DFT results

r²SCAN gives Ba15SrCa4(001) in P4/mmm (terminated by a half-occupied layer of BaSr, with 2 Ba beneath) a direction-averaged surface stress (tensile positive) of 0.4 N/m.

HSE06 gives Zn migration by the vacancy mechanism in In2O3 (bixbyite, on In's site, paired with a vacancy of In, charge -4) (remark: The guest and the vacancy have formal charges of one sign, so they may repel, and be kept together only by the definition; this method missed its lab check) an activation energy for 3D migration of 1.96 eV.

r2SCAN+rVV10 with HSE06 band edges predicts that H_{i} in molybdenite (molybdenum disulfide) in P63/mmc has a zero-phonon line for hole capture in charge state 0 of 0.98 eV, a relaxation energy E_rel (hole capture, initial charge 0) of 0.54 eV, a peak photon energy emitted if hole capture by the 0 charge state is radiative of 0.44 eV and a photoluminescence linewidth at room temperature for recombination of a valence-band hole with the defect in charge state 0 of 0.44 eV.

r2SCAN with HSE06 band edges predicts that V_{Al} in kyanite-type Al2GeO5 (Wyckoff position 2i (0.04, 0.32, 0.3)) (remark: further charges may be stable) has an unpaired electron number in the q = -1 state of 2, an unpaired electron number in the q = -2 state of 1 and an unpaired electron number in the q = -3 state of 0.00.

r2SCAN+U predicts that a random alloy of SrMo0.75Co0.25O3 in P4/mmm (remark: The cell didn't keep the structure that is given, since the atoms of one kind of site moved 0.19 Å together, so its values are those of a distorted form; One of its two starts of the spins gave no result, and may have been far lower, so its energies are only upper limits) has a V/N of 12.7 Å^3/atom.

r²SCAN predicts that AgPtGaO4(110) in Imma (terminated by a half-occupied layer of Ag, with 2 O beneath) has an E_surf of 1.17 J m-2.

HSE06 predicts that HP-clinoenstatite magnesium metasilicate(001) (O-terminated, with 2 O beneath, from the bulk band edges) has an electron affinity of 1.64 eV.

r2SCAN+rVV10 gives AgTe2Se(110) in I4mm (AgTe2Se-terminated, with AgTe2Se beneath) an E_surf of 0.36 J m-2.